Computed values

With ωB97M-V/SMD//B3LYP-D4, we obtain for water attack on cluster-modeled AlN (Al(OH)₂(H₂O)-NHAl(OH)₂(H₂O)) with Al-N bond rupture in aqueous solution (pure-water hydrolysis, 3 explicit water molecules added) (remark: this method missed its lab check; includes the metal's uptake of water; the metal may hold too few waters; forms with a further bridge, which can be much lower, were left out) an electronic energy change on forming the reactant complex from the isolated reactants of -77.1 kJ mol⁻¹, an Eel(TS) − ΣE_el(isolated reactants) for Al–N cleavage of -13.0 kJ mol⁻¹ and a relative electronic energy of the product complex (separated reactants set to zero) of -105.9 kJ mol⁻¹.
With r2SCAN meta-GGA, we obtain for diffusion of the interstitial H along the Σ3 (111)[1-10] symmetric tilt grain boundary in CsCl-type RuAl (remark: not checked against measurements) a segregation energy of the defect from the RuAl lattice interior (negative = trapped at the boundary) of -0.04 eV.
With rev-vdW-DF2, we obtain for H loss from SiH₃Cl* to give SiH₂Cl* and H* on the Si-terminated (210) facet of TiSi (axis convention b < c < a) a r(Si···H) of the scissile bond in the transition structure of 2.07 Å, a transition-state imaginary-mode wavenumber with immobile slab atoms, sign dropped of 613 cm-1, a net charge on the adsorbate at the saddle point (Bader partitioning) of -0.92 e and a ZPE correction to the forward barrier of -0.09 eV.
Calculations on the reaction Si-O + H2O → Si-OH + H-O of one molecule with one Si-O bond in amorphous SiO2 with one OH group to six Si (modelled as Si36O75H6) (at one 1.64 Å bond picked for a low transition state, with the attacked Si bonded to 4 O, and the leaving O to 2 Si at an angle of 120° to the bond) with PBE0-D3(BJ) on r²SCAN+rVV10 geometries (remark: not checked against measurements; the glass is a bond-switching model) yield a pre-reactive complex energy relative to the separated reactants (free molecule and empty glass) of -0.48 eV.
With r²SCAN-D4/SMD//B3LYP-D4, we obtain for the aqueous-phase reaction of HF with SiH(OH)₂–OSiH₃ (hydrogen silsesquioxane cluster model) that breaks the Si–O bond (3 additional explicit H₂O, etchant at 1 mol L⁻¹, associative reaction path) (remark: this method missed its lab check; the change with temperature is unreliable) a log10 of the Eyring rate constant per bond (s⁻¹) at 80 °C and 1 M etchant of 4.3.
With transition-state theory on r²SCAN+rVV10, we obtain for the reaction [C4H7O]* + HfCp(NMe2)3 → NMe2* + [C4H7O]Hf(C5H5)(NMe2)2* (HfCp(NMe2)3 = (cyclopentadienyl)tris(dimethylamido)hafnium) at a full inhibitor layer of butanal (bound by butanal → C4H7O* + ½ H2; 3.8 per nm²), less one molecule per cell, on bare Ru(0001) surface (1.57 nm² periodic slab, gas held at 10 Pa) (remark: not checked against measurements; from a constrained structure, not a true saddle; with estimated vibrations) a log10 of the prefactor of the reaction from the adsorbed state in s⁻¹ at 250 °C of 8.4 and a lg(k/s⁻¹) for the reaction starting from the adsorbed state, 250 °C of 2.0.
Calculations on the gas-phase reaction IrHF5 → IrF4 + HF with PBE0-D3(BJ) (remark: not checked against measurements; a lower saddle may have been missed) yield an enthalpy of activation, ΔH‡, at T = 298 K for one step of 76.6 kJ mol⁻¹ and a molar entropy of activation for one step at 298 K and 1 bar of 13 J/(mol K).
With r2SCAN meta-GGA, we obtain for a Ga atom (bonded to 4 O at 1.83 to 1.86 Å) in non-crystalline InGaZnO₄ formed by cooling at 270 kelvin per picosecond (melt-quench model no. 1, without defects) (remark: such values missed their lab check; a learned potential made the glass) a ⁷¹Ga NMR quadrupolar coupling parameter C_Q of 15.8 MHz and a η (EFG) of 0.56.
Calculations on the gas-phase reaction Y(NEtMe)3 + H2O → Y(NEtMe)2(OH) + HNEtMe with ωB97M-V yield an absolute wavenumber of the transition state's imaginary normal mode of 99 cm-1, a RTS(O-H) for bond breaking of 1.048 Å, a RTS(Y-N) for bond breaking of 2.273 Å, a r‡(N···H), forming of 1.647 Å and a r‡(Y···O), forming of 2.374 Å.
With HSE06 on r²SCAN geometries, we obtain for an O atom (bonded to 2 In and 2 Zn; 3.52 Å from the defect) at an O vacancy holding one H (charge -1; as H on metal; the missing O was bonded to 3 In; nearest metals In at 1.5 Å, In at 2.2 Å, Ga at 2.5 Å, In at 2.7 Å and In at 3.5 Å) in amorphous multicomponent oxide with In, Ga and Zn cations in a mole ratio of 3:1:2 (remark: such values missed their lab check; a learned potential made the glass; it may ionize in a larger cell; metals trap two of the electrons, and in HSE06 such forms are almost never as stable as charge +1; includes a lasting rearrangement of the glass) a ¹⁷O QCC (C_Q) of 2.79 MHz.
With LAK on r²SCAN geometries, we obtain for an In atom (neighbours O at 2.03, 2.07, 2.08 and 2.12 Å; nearest metal In at 3.25 Å; 2.13 Å from the defect) at an O vacancy (charge +1; the missing O was bonded to 3 In and 1 Ga; nearest metals In at 1.9 Å, In at 2.1 Å, Ga at 2.4 Å, In at 2.6 Å and In at 3.8 Å) in indium gallium oxide (amorphous, 1 In per 1 Ga) (remark: a learned potential made the glass; this form is never the stable one in HSE06) a s contribution to the local spin moment in the PAW sphere of 0.010 electrons, an on-site p spin magnetisation within the PAW radius of 0.011 electrons and a d-projected spin population within the atomic PAW sphere of 0.010 electrons.
Calculations on the gas-phase reaction TiCp(OMe)3 + H2 → TiH(OMe)3 + CpH with ωB97M-V//PBE0-D3(BJ) (remark: not checked against measurements) yield a reaction enthalpy change, ΔH_rxn (298 K) of 127.9 kJ mol⁻¹, a Gibbs free energy change of the reaction at 298 K and 1 bar of 107 kJ mol⁻¹, a Gibbs free energy change of the reaction at 500 K and 1 bar of 94 kJ mol⁻¹ and a Gibbs free energy change of the reaction at 700 K and 1 bar of 83 kJ mol⁻¹.
With transition-state theory on ωB97M-V//r²SCAN+rVV10, we obtain for the reaction HfCl4 → HfCl3* + Cl* at a full inhibitor layer of 2,2,6,6-tetramethyl-3,5-heptanedione (enol) (bound by Hthd + OH* → C11H19O2* + H2O; 1.7 per nm²) on OH-terminated amorphous HfO₂ (6.7 OH nm⁻²) (1.19 nm² periodic slab, gas held at 10 Pa) (remark: not checked against measurements; from a constrained structure, not a true saddle; one patch of a glass that a learned potential made; the top may be a constrained point on the way into the layer; with estimated vibrations) a lg(k/s⁻¹) for the reaction starting from the adsorbed state, 250 °C of 1.2.
Calculations on AlB2-type ZrB₂ (space group P6/mmm) with r²SCAN+rVV10//rev-vdW-DF2 (remark: not checked against measurements) yield a free energy of formation at 200 °C from harmonic phonons of -1.075 eV per atom, a free energy of formation at 300 °C from harmonic phonons of -1.071 eV per atom and a free energy of formation at 400 °C from harmonic phonons of -1.066 eV per atom.
With harmonic transition-state theory on optB88-vdW//rev-vdW-DF2, we obtain for the reaction Mo((CH3)3CN)2* → Mo(CH3C(CH2)(CH3)N)((CH3)3CN)* + H* on Mo(110) (remark: the same calculation in rev-vdW-DF2 missed its lab check on barriers; a ligand is bound by another atom than usual) a log10(k1/s⁻¹), forward step, T = 200 °C of 6.1, a log10(k1/s⁻¹), forward step, T = 300 °C of 7.2, a log10(k1/s⁻¹), forward step, T = 400 °C of 8.0 and a log10 of the reverse reaction rate per site in s⁻¹ at unit coverages and 300 °C of 1.2.
Calculations on an O atom (bonded to 3 In and 1 Zn; 2.63 Å from the defect) at an O vacancy holding two H (charge 0; as two H on metals; the missing O was bonded to 4 In and 1 Zn; nearest metals Zn at 1.7 Å, In at 2.4 Å, In at 2.6 Å, In at 2.7 Å and In at 2.7 Å) in indium zinc oxide (amorphous, 5 In per 1 Zn) with LAK on r²SCAN geometries (remark: such values missed their lab check; a learned potential made the glass) yield a ¹⁷O QCC (C_Q) of -1.50 MHz.
Calculations on the first intermediate in the aqueous cleavage of the Si-Si bond of SiF3-Si(SiH3)3 (a cluster model of silicon) by water (3 further explicit waters, in pure water, associative path; at this point: adduct) with ωB97M-V/SMD//B3LYP-D4 yield a Si-Si Wiberg bond order (bond to the leaving group) of 0.85, an IAO charge on the central Si atom of 1.70 e, an IAO charge on the leaving Si of -0.29 e and a Si–O Wiberg index for the newly created bond of 0.66.
With r2SCAN meta-GGA, we obtain for a Ga atom (bonded to 4 O at 1.81 to 1.91 Å) in amorphous In-Ga-Zn oxide (In:Ga:Zn = 5:1:3) (defect-free, quenched sample 2) (remark: such values missed their lab check; a learned potential made the glass) a ⁷¹Ga NMR quadrupolar coupling parameter C_Q of 19.7 MHz and a η (EFG) of 0.64.
With PBEsol on HSE06 geometries, we obtain for the model's 3 Si atoms bonded to two N and two O in the amorphous SiO2 in a stack of nitrided SiO₂ film on the polar 4H-SiC surfaces (remark: atoms' shifts narrowly missed their lab check; one small model of the interface; the frozen core made Si's shifts 12% too large in test molecules; includes this model's interface dipole) a mean initial-state Si 2p binding-energy shift (relative to the mean line inside the 4H-SiC) of 0.74 eV, a lowest initial-state Si 2p binding-energy shift (relative to the mean line inside the 4H-SiC) of 0.70 eV and a highest initial-state Si 2p binding-energy shift (relative to the mean line inside the 4H-SiC) of 0.77 eV.
With HSE06-D3(BJ)//r²SCAN+rVV10, we obtain for the reaction [C5H5N]* + MoO2Cl2 → [C5H5N]·MoO2Cl2 at a full inhibitor layer of pyridine (bound by pyridine → pyridine*; 0.9 per nm²) on OH-terminated amorphous Al₂O₃ (7.2 OH nm⁻²) (1.11 nm² surface unit cell) (remark: not checked against measurements; one patch of a glass that a learned potential made; the slab has a lower form) an apparent activation energy relative to the separated reactants of -0.21 eV, an activation barrier relative to the adsorbed state of 1.70 eV, a reaction energy with the products still adsorbed, referenced to the separated reactants of -0.73 eV and a ΔE_rxn (separated reactants → separated products) of 0.61 eV.
With r2SCAN meta-GGA, we obtain for B-segregated Mo(110)/wz-AlN(0001̄) coincidence interface, N-terminated (1 solute per 0.84 nm², 6:5 surface unit cell match, twist angle 19.5°, AlN strain 1.4% and -0.6%) (remark: this method missed its lab check; an idealized interface, with no sites tried inside the AlN) a Rice-Wang strengthening energy per solute atom (positive = strengthening, negative = embrittling), solute remaining on the Mo surface of 0.07 eV and a ΔW_sep (solute on the Mo fracture surface) of 0.01 J/m^2.
With a mean-field microkinetic model on RPBE//rev-vdW-DF2 (worse than guessing on published processes), we obtain for thermal ALD of Rh on Rh(111) from Rh(CH2CHCHCH2)Cp, then CH3OH (doses: 10 Pa for 2 s then 100 Pa for 10 s, with 5 s purges) (remark: this model missed its lab check; the precursor already loosens a ligand as it lands; the model has no sink for the precursor's carbon, so any that stays limits growth; no growth of Rh, with solid C favoured; that may be false, as this functional puts deposition too far uphill) a net growth per cycle of rhodium at a deposition temperature of 100 °C of 0.00 atoms/nm², a net growth per cycle of rhodium at a deposition temperature of 200 °C of 0.00 atoms/nm², a net growth per cycle of rhodium at a deposition temperature of 300 °C of 0.00 atoms/nm² and a net growth per cycle of rhodium at a deposition temperature of 400 °C of 0.00 atoms/nm².
With rev-vdW-DF2, we obtain for MoO(OH) adsorbed on tetragonal MoSi₂(110) with mixed Mo/Si termination a minimum adsorbate–surface Mo–Si distance of 2.38 Å, a shortest adsorbate-surface Mo-Mo bond length of 2.86 Å, a minimum adsorbate–surface O–Mo distance of 2.08 Å, a longest molybdenum-oxygen bond length in the adsorbate of 2.01 Å and a d_O–H of the adsorbed species of 0.97 Å.
With rev-vdW-DF2, we obtain for an ordered monolayer of the alkene C6H12 (Si-H* + R-CH=CH2 → Si-CH2CH2R*, R = butyl) on hydrogen-terminated silicon (111) surface with a single hydrogen atom on every outermost silicon atom (grafting density 3.91 molecules/nm², 2 per simulation cell) (remark: this kind of calculation missed its lab check; such tilts were far too large) an average chain tilt angle with respect to the surface normal of 38.5 deg.